RPBE on r2SCAN geometries run on boron nitride (BN), recoil event initiated on the boron sublattice, hexagonal BN structure, atom with 3 N neighbours, 192 atoms at 0 K, lattice from r2SCAN+rVV10, recoil direction [0.37 -1 0.63 0.62] (58° from a bond), passing 0.6 Å from the N atom 4.1 Å along the path, one run with a 39.1 eV recoil (remark: not checked against measurements) finished: maximum potential energy along the trajectory relative to the perfect crystal = 29.72 eV